| Formula | Space group | System | Functional | Remark | Result |
|---|---|---|---|---|---|
| In5Ga2Sb7 | F222 | Cd substituting for In (site 2 of 3), 10% Cd | r²SCAN | doubtful: the cells may differ in a second way, such as a distortion that only some of them made, so their differences needn't come from the stated change | lattice constant a 3.250 Å; lattice constant b 8.046 Å; lattice constant c 56.60 Å; mean distance from the doped site to its 6 nearest neighbours 3.073 Å; change in volume per atom -0.037 % |
| NiAu2 | I4/mmm | (110) surface, 6.0 Å film | HSE06 | doubtful | density of states within about 0.2 eV of the Fermi level 0.393 states/eV per atom |
| AlC2Nb4 | Cmcm, No. 63 | Cd_Al, 1-in-4 replacement | PET-OMAD-S (machine-learned potential) | - | substitution energy 1.4 eV |
| Fe4Ge2Lu(100) surface | P42/mnm, No. 136 | film 3.5 angstroms in thickness | PBEsol | - | work function 4.5 eV |